Computed values

* SrPdZnGa2(100) in I-4m2, tetragonal, d_slab = 4.4 Å: DFT-HSE06 calculated band gap 0.00 eV